Computed values

As4Mn3Re (Pm) | r2SCAN+DMFT at 600 K with a fixed double counting, paramagnetic, with an assumed rate for phonons | paramagnet's resistivity at 600 K by DMFT 204 μΩ cm | paramagnet's Seebeck coefficient at 600 K by DMFT -9 μV/K
Fe2CoB2 (Cmmm), double counting: fixed, bands: r2scan, kelvin: 600 | r2SCAN+DMFT at 600 K with a fixed double counting, paramagnetic, with an assumed rate for phonons | paramagnet's resistivity at 600 K by DMFT 96 μΩ cm
Fe9Ti2Y (R-3m), j: 1.6, double counting: fixed, bands: r2scan, kelvin: 600 | r2SCAN+DMFT at 600 K with J = 1.6 eV and a fixed double counting, paramagnetic, with an assumed rate for phonons | paramagnet's resistivity at 600 K by DMFT 147 μΩ cm | paramagnet's Seebeck coefficient at 600 K by DMFT -2 μV/K
double perovskite Ba2O6ReY, j: 0.1, double counting: following, bands: r2scan, kelvin: 600 | r2SCAN+DMFT at 600 K with J = 0.1 eV, paramagnetic, with an assumed rate for phonons | paramagnet's resistivity at 600 K by DMFT 461 μΩ cm
AlCo3Fe2 (P-3m1), j: 0.6, double counting: fixed, bands: r2scan, kelvin: 600 | r2SCAN+DMFT at 600 K with J = 0.6 eV and a fixed double counting, paramagnetic, with an assumed rate for phonons | paramagnet's resistivity at 600 K by DMFT 124 μΩ cm | paramagnet's Seebeck coefficient at 600 K by DMFT -13 μV/K
NiO4Os (Cmmm), u: 12.0, double counting: following, bands: r2scan, kelvin: 600 | r2SCAN+DMFT at 600 K with U = 12 eV, paramagnetic, with an assumed rate for phonons | paramagnet's resistivity at 600 K by DMFT 582 μΩ cm | paramagnet's Seebeck coefficient at 600 K by DMFT 8.8 μV/K
BeFe2 (I4/mcm), u: 0.5, j: 0.1, double counting: fixed, bands: r2scan, kelvin: 600 | r2SCAN+DMFT at 600 K with U = 0.5 eV, J = 0.1 eV and a fixed double counting, paramagnetic, with an assumed rate for phonons (remark: with mostly assumed scattering) | paramagnet's resistivity at 600 K by DMFT 45 μΩ cm | paramagnet's Seebeck coefficient at 600 K by DMFT 24.5 μV/K
B2 MnZn (Pm-3m) | r2SCAN+DMFT at 600 K with a fixed double counting, paramagnetic, with an assumed rate for phonons | paramagnet's resistivity at 600 K by DMFT 242 μΩ cm
LaMn6Ge6 (Cmmm), j: 0.55, double counting: fixed, bands: r2scan, kelvin: 600 | r2SCAN+DMFT at 600 K with J = 0.55 eV and a fixed double counting, paramagnetic, with an assumed rate for phonons | paramagnet's resistivity at 600 K by DMFT 181 μΩ cm | paramagnet's Seebeck coefficient at 600 K by DMFT -7 μV/K
Fe2Ga (Pnma) | r2SCAN+DMFT at 600 K with a fixed double counting, paramagnetic, with an assumed rate for phonons | paramagnet's resistivity at 600 K by DMFT 125 μΩ cm | paramagnet's Seebeck coefficient at 600 K by DMFT -3 μV/K
Co2FeSi (Fm-3m), j: 0.2, double counting: fixed, bands: r2scan, kelvin: 600 | r2SCAN+DMFT at 600 K with J = 0.2 eV and a fixed double counting, paramagnetic, with an assumed rate for phonons | paramagnet's resistivity at 600 K by DMFT 82 μΩ cm
diiron silicide (P-3m1) | r2SCAN+DMFT at 600 K with a fixed double counting, paramagnetic, with an assumed rate for phonons | paramagnet's resistivity at 600 K by DMFT 197 μΩ cm | paramagnet's Seebeck coefficient at 600 K by DMFT -24 μV/K
Al2Fe3Ge (P6_3/mmc) | r2SCAN+DMFT at 600 K with a fixed double counting, paramagnetic, with an assumed rate for phonons | paramagnet's resistivity at 600 K by DMFT 154 μΩ cm